process e⁻ + MgBr(OH) → MgBr + OH⁻ (dissociative attachment, gas phase) / PBE0-D3(BJ)//ωB97X-D3(BJ) (remark: not checked against measurements) / thermochemical threshold energy at 0 K 2.77 eV
orthorhombic Pca2_1 HfO2 with La and Gd on 3.12% and 3.12% of the cation sites and compensating V_O on 1.56% of the O sites, relaxed lattice parameters and positions (zero stress), one Hf30LaGdO63 SQS, no configurational averaging / HSE06 on r²SCAN+rVV10 geometries (remark: not checked against measurements; 4f levels left out) / calculated band gap (counting any defect levels) 5.0 eV
gaseous Ru(C6H6), name: (benzene)ruthenium / PBE0-D3(BJ)//ωB97X-D3(BJ) (remark: the singlet is spin-contaminated, so the true gap is probably about twice this) / electronic energy of the singlet relative to the triplet 0.36 eV
the gas-phase dissociation TaCl4(OCH2CF3)⁻ → TaCl3(OCH2CF3)⁻ + Cl / ωB97M-V//ωB97X-D3(BJ) (remark: not checked against measurements; far from the other functionals; spin-contaminated) / dissociation energy at 0 K 4.38 eV
single Pt atom on free-standing monolayer 1H-TaS2 with a single Ta vacancy, at its energetically most favourable site / rev-vdW-DF2 / distance from the sheet's mid-plane 0.00 Å / Bader charge of Pt 0.18 e / Hirshfeld moment of Pt 0.00 μB / net spin moment 0 μB / shortest Pt-S distance 2.45 Å
molybdenum-doped tetragonal HfO2 (P42/nmc), 12.5% of cation sites occupied by Mo, with compensating vacancies on 6.25% of cation sites, relaxed lattice parameters and positions (zero stress), one Hf26Mo4O64 SQS, no configurational averaging / DFT (LDA) (remark: the same calculation in r2SCAN+rVV10 missed its lab check; the tetragonal cell is distorted, and is tetragonal only on average; the atoms moved further after the cell was relaxed, which leaves some stress) / mean static permittivity (at fixed strain) 35.2 / lowest principal static permittivity (at fixed strain) 23.0 / middle principal static permittivity (at fixed strain) 30.8 / highest principal static permittivity (at fixed strain) 51.9
ZrO2 with an amorphous structure, one H2 molecule, single-cell bottleneck, center-to-nearest-atom distance 1.32 Å in the pristine glass, closest approach 1.65 Å between H and O / PBE0-D3(BJ) on r²SCAN+rVV10 geometries (remark: not checked against measurements; a learned potential made the glass; bonds of the glass change; for the intact gas, which may also react with the glass; the gas reacts beyond the saddle; a lower path may be missing) / barrier to permeation (highest point of the easiest path through the glass, relative to the free gas) 2.23 eV / barrier to diffusion (highest point of the easiest path through the glass, relative to the lowest site) 2.21 eV
N,N'-diisopropylformamidine adsorbed on hydroxylated α-Al2O3(0001), with 15.3 bridging OH per nm², 0.73 intact molecules per nm² / ωB97M-V//r²SCAN+rVV10 (remark: not checked against measurements) / adsorption energy (negative if bound) -1.06 eV